At the DFT (r2SCAN) level, rhombohedral SrCu [R-3m] shows a crystallographic density Dx of 4.02 g cm⁻³, a cohesive energy of 2.92 eV/atom and a DOS at EF of 0.516 per eV per atom. At the DFT (r2SCAN) level, β-magnesium molybdate [C2/m] shows a crystallographic density Dx of 3.81 g cm⁻³, an energy above the convex hull of competing phases of -46 meV per atom and a cohesive energy of 5.61 eV/atom. At the DFT (r2SCAN) level, tetragonal AcPdBiSb [P4/nmm] shows a crystallographic density Dx of 9.55 g cm⁻³, an energy above the convex hull of competing phases of 25 meV per atom, a cohesive energy of 4.03 eV/atom and a DOS at EF of 0.56 per eV per atom. According to DFT (r2SCAN), hexagonal Sr3GaN3 [P63/m] has a crystallographic density Dx of 4.64 g cm⁻³, an energy above the convex hull of competing phases of -30 meV per atom and a cohesive energy of 4.03 eV/atom. Experiment gives it a density of 4.616 g/cm³ (hexagonal, 235 K, X-ray density). At the DFT-PBE level, orthorhombic LuNi [Cmcm] shows a crystallographic density Dx of 10.28 g cm⁻³, a cohesive energy of 4.95 eV/atom and a DOS at EF of 0.68 per eV per atom. According to r2SCAN+rVV10, rhombohedral yttrium oxide fluoride [R-3m] has a crystallographic density Dx of 4.84 g cm⁻³, an energy above the convex hull of competing phases of 126 meV per atom and a cohesive energy of 6.83 eV/atom. As measured, it has a density of 5.23 g/cm³ (rhombohedral, powder, X-ray density, X-ray diffraction). At the r2SCAN+rVV10 level, Na3Tb5Cl18 [P-6] shows a crystallographic density Dx of 4.26 g cm⁻³ and an energy above the convex hull of competing phases of 9 meV per atom. According to r2SCAN+rVV10, KBa2AlTe4 [I-42m] has a crystallographic density Dx of 4.94 g cm⁻³, an energy above the convex hull of competing phases of 67 meV per atom and a cohesive energy of 3.86 eV/atom. According to r2SCAN+rVV10, MgZnO2 [R-3m] has a crystallographic density Dx of 5.36 g cm⁻³, an energy above the convex hull of competing phases of 38 meV per atom and a cohesive energy of 4.61 eV/atom. At the DFT (r2SCAN) level, rhombohedral Sr2NdNi4 [R-3m] shows a crystallographic density Dx of 5.46 g cm⁻³ and a DOS at EF of 0.608 per eV per atom. According to DFT (r2SCAN), rhombohedral ZnSc2Al2O7 [R3m] has a crystallographic density Dx of 4.19 g cm⁻³, an energy above the convex hull of competing phases of 61 meV per atom and a cohesive energy of 6.29 eV/atom. At the DFT (r2SCAN) level, orthorhombic LaRuGe [Cmcm] shows a crystallographic density Dx of 7.79 g cm⁻³, an energy above the convex hull of competing phases of 71 meV per atom, a cohesive energy of 5.37 eV/atom and a DOS at EF of 0.75 per eV per atom. At the r2SCAN+rVV10 level, orthorhombic Rb2Zn3O4 [Ibam] shows a crystallographic density Dx of 5.20 g cm⁻³, an energy above the convex hull of competing phases of 15 meV per atom and a cohesive energy of 3.60 eV/atom. According to r2SCAN+rVV10, orthorhombic PbCu2SiS4 [Ama2] has a crystallographic density Dx of 5.14 g cm⁻³ and a cohesive energy of 4.13 eV/atom. When PbCu2SiS4 (α, trigonal) is measured, the density is 5.0664 g/cm³ (calculated from X-ray cell). At the r2SCAN+rVV10 level, Te2At [P4/nmm] shows a crystallographic density Dx of 6.76 g cm⁻³, an energy above the convex hull of competing phases of 53 meV per atom and a DOS at EF of 0.29 per eV per atom. According to DFT (r2SCAN), hexagonal SrLaAl6 [P-6m2] has a crystallographic density Dx of 3.49 g cm⁻³, an energy above the convex hull of competing phases of 52 meV per atom, a cohesive energy of 3.74 eV/atom and a DOS at EF of 0.44 per eV per atom. According to DFT (r2SCAN), tetragonal CuGaCl4 [P-42c] has a crystallographic density Dx of 3.05 g cm⁻³, an energy above the convex hull of competing phases of -32 meV per atom and a cohesive energy of 3.10 eV/atom. At the r2SCAN+U level, 1T-manganese(IV) oxide shows a crystallographic density Dx of 4.33 g cm⁻³ and an energy above the convex hull of competing phases of 53 meV per atom. Measurements on MnO2 (phase not stated) find a density of 5.03 g/cm³ (synthetic). According to rev-vdW-DF2, rhombohedral zinc hexafluorostannate [R-3] has a crystallographic density Dx of 4.63 g cm⁻³ and an energy above the convex hull of competing phases of -71 meV per atom. According to r2SCAN+rVV10, cubic NaLiPtGa [F-43m] has a crystallographic density Dx of 7.99 g cm⁻³, an energy above the convex hull of competing phases of 142 meV per atom, a cohesive energy of 3.39 eV/atom and a DOS at EF of 0.36 per eV per atom. At the r2SCAN+rVV10 level, NaCl-type zirconium monophosphide shows a crystallographic density Dx of 5.52 g cm⁻³, a cohesive energy of 6.29 eV/atom and a DOS at EF of 0.448 per eV per atom. Measurements on it find a density of 5.43 g/cm³ (α, X-ray). At the DFT-PBE level, Heusler Ni2MnGe shows a crystallographic density Dx of 8.31 g cm⁻³, an energy above the convex hull of competing phases of 34 meV per atom, a cohesive energy of 4.49 eV/atom and a DOS at EF of 0.66 per eV per atom. According to optB86b-vdW, trigonal GaAlPSe [P-3m1] has a crystallographic density Dx of 3.76 g cm⁻³ and an energy above the convex hull of competing phases of 6 meV per atom. According to DFT (r2SCAN), hexagonal LaRh [P63/mmc] has a crystallographic density Dx of 8.07 g cm⁻³, a cohesive energy of 5.21 eV/atom and a DOS at EF of 0.235 per eV per atom. At the DFT-PBE level, tetragonal Ba3Al8 [I4/mmm] shows a crystallographic density Dx of 3.55 g cm⁻³, an energy above the convex hull of competing phases of 1 meV per atom, a cohesive energy of 3.26 eV/atom and a DOS at EF of 0.29 per eV per atom. According to r2SCAN+rVV10, Rb6Sr3P4S16 [P-4] (no spin) has a crystallographic density Dx of 2.95 g cm⁻³ and a cohesive energy of 3.82 eV/atom. At the DFT-PBE level, Y2Co3Ru2B4 [Fmmm] shows a crystallographic density Dx of 7.27 g cm⁻³, an energy above the convex hull of competing phases of 41 meV per atom, a cohesive energy of 6.11 eV/atom and a DOS at EF of 0.53 per eV per atom. At the r2SCAN+rVV10 level, rhombohedral ordered AgI0.5Br0.5 [R-3m] shows a crystallographic density Dx of 6.81 g cm⁻³, an energy above the convex hull of competing phases of 13 meV per atom and a cohesive energy of 2.66 eV/atom. At the DFT (r2SCAN) level, orthorhombic Tb5Ni2In [Cmmm] shows a crystallographic density Dx of 8.40 g cm⁻³, an energy above the convex hull of competing phases of 79 meV per atom and a DOS at EF of 0.81 per eV per atom. At the DFT (r2SCAN) level, half-Heusler TiIrSn shows a crystallographic density Dx of 10.14 g cm⁻³, an energy above the convex hull of competing phases of 59 meV per atom, a cohesive energy of 5.69 eV/atom and a DOS at EF of 0.86 per eV per atom. At the DFT (r2SCAN) level, tetragonal YRuGe [P4/nmm] shows a crystallographic density Dx of 7.33 g cm⁻³, a cohesive energy of 5.53 eV/atom and a DOS at EF of 0.62 per eV per atom. According to DFT (r2SCAN), tetragonal OsIr3Al4 [I4/mmm] has a crystallographic density Dx of 13.57 g cm⁻³, an energy above the convex hull of competing phases of -8 meV per atom, a cohesive energy of 6.43 eV/atom and a DOS at EF of 0.14 per eV per atom.